First-principles data

half-Heusler FeTiSb by r²SCAN → formation energy per atom -0.36 eV per atom
GaBiO<sub>3</sub> (#99) by r2SCAN+rVV10 → formation energy per atom -1.74 eV per atom
Cd<sub>2</sub>B<sub>2</sub>O<sub>5</sub> (#7) by r²SCAN → formation energy per atom -2.05 eV per atom
CrBO<sub>3</sub> (#167) by r²SCAN → formation energy per atom -2.52 eV per atom
RhMg<sub>3</sub> (#12) by r²SCAN → formation energy per atom -0.34 eV per atom
MgS2O6 (R-3) by r²SCAN → formation energy per atom -1.77 eV per atom
K2Ge4O7 (P-3) by r²SCAN → formation energy per atom -1.67 eV per atom
half-Heusler SnRhNb by r²SCAN → formation energy per atom -0.58 eV per atom
GaLa<sub>2</sub>CsO<sub>5</sub> (#140) by HSE06 → formation energy per atom -2.66 eV per atom
FeCoAl (P-3m1) by r²SCAN → formation energy per atom -0.28 eV per atom
Ni<sub>2</sub>NaO<sub>4</sub> (#11) by r2SCAN+U → formation energy per atom -1.16 eV per atom
Mn<sub>4</sub>F<sub>11</sub> (#1) by r2SCAN+U → formation energy per atom -2.76 eV per atom
Ni<sub>3</sub>Mn<sub>2</sub>MgGe<sub>3</sub> (#62) by r²SCAN → formation energy per atom -0.32 eV per atom
Re<sub>3</sub>S<sub>2</sub>I<sub>3</sub>Br<sub>2</sub> (#2) by PBE → formation energy per atom -0.41 eV per atom
Ruddlesden–Popper PbCs<sub>2</sub>Br<sub>4</sub> by r2SCAN+rVV10 → formation energy per atom -1.62 eV per atom
Mg3B2N4 (P42/mcm) by r²SCAN → formation energy per atom -0.98 eV per atom
AlZr<sub>2</sub>N (#194) by r²SCAN → formation energy per atom -1.20 eV per atom
InKTe<sub>2</sub> (#140) by HSEsol → formation energy per atom -0.83 eV per atom
Ca<sub>9</sub>K (#123) by r²SCAN → formation energy per atom 0.04 eV per atom
PdSrF<sub>4</sub> (#131) by r2SCAN+rVV10 → formation energy per atom -2.76 eV per atom
NbNaOBr<sub>4</sub> (#1) by r2SCAN+rVV10 → formation energy per atom -1.61 eV per atom
Ga<sub>3</sub>AsSe<sub>3</sub> (#8) by r2SCAN+rVV10 → formation energy per atom -0.61 eV per atom
RbPdAuCl4 (P21/m) by r²SCAN → formation energy per atom -1.02 eV per atom
RbLuHfO4 (Pbcm) by HSEsol → formation energy per atom -3.23 eV per atom